Computed values

N on O's site in ZrSiO4 (space group I41/amd) (net spin 1 μB at charge 0 and 0 μB at charge -1) was studied in DD-r²SCAN (remark: such values missed their lab check), where its emission width at 0 K (electron capture at charge 0) equals 0.62 eV and its emission width at 0 K (hole capture at charge -1) equals 0.64 eV.